Simulation summary

At the r²SCAN level, the Au-Zn-In compound Au14ZnIn in P4/mmm shows an electronic density of states at the Fermi level N(EF) of 0.30 per eV per atom.
At the r²SCAN level, Al3Ir2NiTi2Sc in Amm2 shows an electronic density of states at the Fermi level N(EF) of 0.60 per eV per atom.
At the r2SCAN+rVV10 level, Ni3Bi2Te2 (nickel bismuth telluride) in C2/m shows an electronic density of states at the Fermi level N(EF) of 0.56 per eV per atom.
According to r²SCAN, Hf5PdZn4 in P4/mmm has an electronic density of states at the Fermi level N(EF) of 0.43 per eV per atom.
At the r²SCAN level, the Sr-Pt-Al compound Sr3Pt4Al4 in Cmcm shows an electronic density of states at the Fermi level N(EF) of 0.48 per eV per atom.
At the r²SCAN level, Sr2PdCu4Si3 (strontium palladium copper silicide) in P-4m2 shows an electronic density of states at the Fermi level N(EF) of 0.40 per eV per atom.
At the r²SCAN level, TaNbFe2 in Fm-3m shows an electronic density of states at the Fermi level N(EF) of 0.70 per eV per atom.
At the r²SCAN level, the Ti-Au-Zn compound Ti5AuZn6 in Immm shows an electronic density of states at the Fermi level N(EF) of 0.39 per eV per atom.
At the r²SCAN level, FePd5As (iron palladium arsenide) in P4/mmm shows an electronic density of states at the Fermi level N(EF) of 0.26 per eV per atom.
According to r²SCAN, Lu5Ga3O in I4/mcm has an electronic density of states at the Fermi level N(EF) of 0.13 per eV per atom.
At the r²SCAN level, the Y-Cu-Au-Ga compound YCuAu4Ga2 in R-3m shows an electronic density of states at the Fermi level N(EF) of 0.32 per eV per atom.
At the r²SCAN level, MnFeGe (manganese iron germanide) in Pnma shows an electronic density of states at the Fermi level N(EF) of 0.48 per eV per atom.